With rev-vdW-DF2, we obtain for hexagonal ScCd₃ (space group No. 194) a density of states within about 0.2 eV of the Fermi level of 0.612 states/eV per atom.
With r²SCAN, we obtain for the tetragonal MnAu₂(001) surface (space group No. 139) (8.7 Å film) a density of states within about 0.2 eV of the Fermi level of 0.375 states/eV per atom, a spin polarisation near the Fermi level of -29.92 % and a largest spin moment on one atom of 4.225 μB.
Calculations on the hexagonal SrLaGe₄(112̄0) surface (space group No. 191) (4.4 Å film) with revPBE yield a density of states within about 0.2 eV of the Fermi level of 0.385 states/eV per atom.
With LDA, we obtain for a (110)-cut slab of wolfram (W) (about 9 Å thick, with Mo for the outermost W) a density of states within about 0.2 eV of the Fermi level of 0.906 states/eV per atom.
With LDA, we obtain for the TiNiSi-type MnCoSi(010) surface (5.4 Å film) a density of states within about 0.2 eV of the Fermi level of 0.808 states/eV per atom, a spin polarisation near the Fermi level of -39.19 % and a largest spin moment on one atom of 3.335 μB.
With PBE, we obtain for a 2D form of monoclinic TaPtAs₂Br₂ (space group No. 6) (1 layer) a density of states within about 0.2 eV of the Fermi level of 0.484 states/eV per atom.
Calculations on the (100) face of orthorhombic titanium monosilicide (TiSi) (space group No. 65) (14.5 Å film) with PW91 yield a density of states within about 0.2 eV of the Fermi level of 0.661 states/eV per atom.
Calculations on the tetragonal RhNiAs(100) surface (space group No. 129) (5.3 Å film) with PBEsol (remark: doubtful) yield a density of states within about 0.2 eV of the Fermi level of 0.652 states/eV per atom.